## CuNiYLa [F-43m], (110) slab, 4.9-Å-thick slab
r2SCAN results
theoretical E_g: 0.0 eV

## Nb2CuO6 [P-1]
GW (G0W0@r²SCAN) results
remark: not the ground state
theoretical E_g: 3.3 eV
measured: Nb2CuO6 (phase not stated): band gap 1.9 eV (powder, p-type, solution combustion synthesis, calcined at 600 C)

## Ru5PdGa6 [Immm]
HSE06 results
theoretical E_g: 0.0 eV

## Ga2Ag3, (0001)-cut slab, around 11 Å in thickness
HSE06 results
theoretical E_g: 0.0 eV